Calculated properties

When antipolar Pbca-Hf0.5Zr0.5O2 with 9.38% of the host cations replaced by yttrium and 9.38% by vanadium (stress-free, one quasi-random Hf13Zr13Y3V3O64 cell) is calculated with r2SCAN+rVV10, the effective coordination number of V is 5.1, the mean bond length of V is 1.900 Å, the effective coordination number of O is 3.3 and the mean bond length of O is 2.107 Å.